Calculated properties

DFT (r2SCAN) gives O_N in an amorphous-Al2O3 stack between TiN(001) electrodes carrying 5.2×10¹⁴ additional O per cm² (electrode plane in contact with the oxide, interface 1, first shell of 5 Ti, defect coverage 8.6×10¹³ cm⁻²) (remark: one site in one model; not checked against measurements) a formation energy at the metal gate Fermi level, chemical potentials from O2 and N2 molecules of -2.44 eV.
hybrid DFT (HSE06) predicts that an N vacancy in a stack of orthorhombic Hf0.5Zr0.5O2 between TiN(111) electrodes (1.2 Å into the electrode, measured from interface 1, bonded to 6×Ti, 6.3×10¹³/cm²) (remark: one site in one model; run without spin; not checked against measurements) has a formation energy with EF at the electrode Fermi level, relative to N2 molecules of 3.07 eV.
hybrid DFT (HSE06) gives interstitial O in a stack with an a-HfO2 dielectric and Ru(0001) top and bottom electrodes (7.5 Å from the electrode surface plane at interface 1, inside amorphous HfO2, 10.5×10¹³ cm⁻²) (remark: one site in one model; includes another atom's leaving its site; includes a wider rearrangement of the stack; a lone defect's would differ; run without spin; only one void was searched; not checked against measurements) a formation energy with EF at the electrode Fermi level, relative to O2 molecules of -3.39 eV.
LAK predicts that Al_Hf in the TiN(001)/a-HfO2/TiN(001) stack (amorphous HfO2 region, 8.8 Å away from the last atomic plane of the electrode at interface 2, bonded to 6×O, 8.6×10¹³ cm⁻²) (remark: one site in one model; not checked against measurements) has an E_form at the electrode's EF, chemical potentials from fcc Al and hcp Hf of 0.89 eV.
LAK predicts that O-vacancy defect in a sandwich of Mo(110), amorphous Al2O3 and Mo(110) (interface 1, 1.1 Å from the electrode's outermost plane, site bonded to 1 Al and 3 Mo, 8.9×10¹³ /cm²) (remark: one site in one model; not checked against measurements) has a formation energy with EF at the electrode Fermi level, relative to O2 molecules of 4.13 eV, an O scavenging energy with the electrode interior taking up this site's O interstitially (negative = energy gain) of 3.45 eV and a reaction energy for moving this site's oxygen atom to the nearer interface (negative = exothermic) of -0.26 eV.
DFT (r2SCAN) predicts that substitutional F at the O site in an amorphous SiO2 stack between Ru(0001) electrodes with 1.1 extra O/nm² (amorphous SiO2 region, 7.2 Å away from the last atomic plane of the electrode at interface 1, bonded to 2×Si, 10.5×10¹³ cm⁻²) (remark: one site in one model; not checked against measurements) has a formation energy at the metal gate Fermi level, chemical potentials from F2 and O2 molecules of 1.86 eV.
hybrid DFT (HSE06) gives interstitial H in a stack of monoclinic ZrO2(010) between TiN(001) electrodes with 5.5 extra O per nm² (in m-ZrO2, 4.5 Å from the electrode surface plane at interface 1, areal density 9.2×10¹³ cm⁻²) (remark: one site in one model; only one void was searched; not checked against measurements) a formation energy with EF at the electrode Fermi level, relative to H2 molecules of 0.39 eV.
DFT (r2SCAN) predicts that nitrogen on oxygen's site in a stack of monoclinic HfO2(010) sandwiched between Mo(110) electrodes (in monoclinic HfO2, 9.7 Å from the outermost electrode layer at interface 1, site with 3 Hf nearest neighbours, areal density 9.4×10¹³ cm⁻²) (remark: one site in one model; not checked against measurements) has a formation energy at the metal gate Fermi level, chemical potentials from N2 and O2 molecules of 3.55 eV.
DFT (PBEsol) gives Si on Al's site in a stack of amorphous Al2O3 between W(110) electrodes with 6.2 more O per nm² (amorphous Al2O3 region, 3.1 Å away from the last atomic plane of the electrode at interface 1, bonded to 4×O, 8.8×10¹³ cm⁻²) (remark: one site in one model; not checked against measurements) a formation energy at the electrode's Fermi level (against Si and fcc Al) of 1.16 eV.
DFT (PBEsol) gives O interstitial in an electrode/dielectric/electrode stack of amorphous Al2O3 between TaN(001) (located in the electrode at a distance of 2.9 Å from interface #1, areal concentration 8.0×10¹³ cm⁻²) (remark: one site in one model; the defect moves or rebonds away from this site; includes a wider rearrangement of the stack; not checked against measurements) a formation energy with EF at the electrode Fermi level, relative to O2 molecules of -1.81 eV.
DFT (PBEsol) predicts that H_int in a W/o-Hf0.5Zr0.5O2/W capacitor with (001)-oriented electrodes (1.4 Å from the outermost electrode layer at interface 1, areal density 7.5×10¹³ cm⁻²) (remark: one site in one model; not checked against measurements) has a formation energy with EF at the electrode Fermi level, relative to H2 molecules of -0.78 eV.
DFT (PBEsol) predicts that a V_O in a stack of (001) m-HfO2 between (001) TaC electrodes (interface 2, 2.1 Å from the electrode's outermost plane, site bonded to 2 Hf and 1 Ta, 7.5×10¹³ /cm²) (remark: one site in one model; includes another atom's leaving its site; not checked against measurements) has a formation energy with EF at the electrode Fermi level, relative to O2 molecules of 4.38 eV, an O scavenging energy with the electrode interior taking up this site's O interstitially (negative = energy gain) of 5.45 eV, an energy cost of moving oxygen from this site into an existing carbon vacancy in the electrode (negative when favourable) of 1.75 eV and a reaction energy for moving this site's oxygen atom to the nearer interface (negative = exothermic) of -0.19 eV.
LAK predicts that an O vacancy in a stack of amorphous SiO2 between TaN(001) electrodes with 4.0 more O per nm² (3.9 Å from the electrode's outer plane at interface 1, in the amorphous SiO2, at a site bonded to 2 Si, 8.0×10¹³ per cm²) (remark: one site in one model; not checked against measurements) has a formation energy with EF at the electrode Fermi level, relative to O2 molecules of 5.34 eV and a reaction energy for moving this site's oxygen atom to the nearer interface (negative = exothermic) of 1.46 eV.
LAK gives O vacancy in amorphous SiO2 stack with TiN(001) electrodes and 1.7 extra O per nm² (amorphous SiO2 region, 8.5 Å away from the last atomic plane of the electrode at interface 1, bonded to 2×Si, 8.6×10¹³ cm⁻²) (remark: one site in one model; not checked against measurements) a formation energy with EF at the electrode Fermi level, relative to O2 molecules of 5.40 eV, a scavenging energy to move this site's O into the electrode (negative if favourable), on an inner site of the electrode's N, which is pushed towards the interface or into it of 3.21 eV, an energy cost of moving oxygen from this site into an existing nitrogen vacancy in the electrode (negative when favourable) of 0.88 eV and a reaction energy for moving this site's oxygen atom to the nearer interface (negative = exothermic) of 1.41 eV.
DFT (r2SCAN) gives O-vacancy defect in a sandwich of Ru(0001), amorphous Al2O3 and Ru(0001) (interface 1, 2.1 Å from the electrode's outermost plane, site bonded to 2 Al and 1 Ru, 10.5×10¹³ /cm²) (remark: one site in one model; not checked against measurements) a formation energy with EF at the electrode Fermi level, relative to O2 molecules of 3.92 eV, an O scavenging energy with the electrode interior taking up this site's O interstitially (negative = energy gain) of 4.85 eV and a reaction energy for moving this site's oxygen atom to the nearer interface (negative = exothermic) of 0.80 eV.
hybrid DFT (HSE06) gives an O vacancy in a stack of amorphous HfO2 and amorphous SiO2 between TiN(001) electrodes with 1.7 more O per nm² (6.5 Å from the electrode's outer plane at interface 2 (with the amorphous SiO2), in the amorphous SiO2, at a site bonded to 2 Si, 8.6×10¹³ per cm²) (remark: one site in one model; includes a wider rearrangement of the stack; not checked against measurements) a formation energy with EF at the electrode Fermi level, relative to O2 molecules of 5.31 eV, an O scavenging energy with the electrode interior taking up this site's O interstitially (negative = energy gain) of 6.95 eV, an energy cost of moving oxygen from this site into an existing nitrogen vacancy in the electrode (negative when favourable) of 1.33 eV and a reaction energy for moving this site's oxygen atom to the nearer interface (negative = exothermic) of 2.92 eV.
hybrid DFT (HSE06) gives interstitial F in a stack of monoclinic HfO2(010) between Pt(111) electrodes (1.9 Å from the electrode's outer plane at interface 1, 9.4×10¹³ per cm²) (remark: one site in one model; run without spin; not checked against measurements) a formation energy with EF at the electrode Fermi level, relative to F2 molecules of -3.03 eV.
hybrid DFT (HSE06) gives Ti_Hf in the Ti3AlC(001)/a-HfO2/Ti3AlC(001) stack (interface 1, 2.2 Å from the electrode's outermost plane, site bonded to 1 Al and 5 O, 7.2×10¹³ /cm²) (remark: one site in one model; includes a wider rearrangement of the stack; includes a false magnetism of the electrode; far spins add noise; a hybrid's energy for a metal is a doubtful reference; not checked against measurements) a formation energy at the electrode's Fermi level (against hcp Ti and hcp Hf) of 0.44 eV.
LAK gives interstitial H in a stack with an a-SiO2 dielectric and Pt(111) top and bottom electrodes (10.4 Å from the electrode surface plane at interface 1, inside amorphous SiO2, 9.9×10¹³ cm⁻²) (remark: one site in one model; a lone defect's would differ; includes a false magnetism of the electrode; only one void was searched; not checked against measurements) a formation energy with EF at the electrode Fermi level, relative to H2 molecules of 1.42 eV.
DFT (PBEsol) gives V_N in a TiN(001)/a-Ta2O5/TiN(001) stack with 5.2 extra O atoms per nm² (electrode plane in contact with the oxide, interface 1, first shell of 5 Ti, defect coverage 8.6×10¹³ cm⁻²) (remark: one site in one model; not checked against measurements) a formation energy with EF at the electrode Fermi level, relative to N2 molecules of 2.20 eV.
hybrid DFT (HSE06) gives V_O in the a-SiO2/W(110) stack (two W(110) electrodes, O excess of 1.8 nm⁻²) (amorphous SiO2 region, 5.7 Å away from the last atomic plane of the electrode at interface 1, bonded to 2×Si, 8.8×10¹³ cm⁻²) (remark: one site in one model; not checked against measurements) a formation energy with EF at the electrode Fermi level, relative to O2 molecules of 5.22 eV, an O scavenging energy with the electrode interior taking up this site's O interstitially (negative = energy gain) of 6.08 eV and a reaction energy for moving this site's oxygen atom to the nearer interface (negative = exothermic) of 1.21 eV.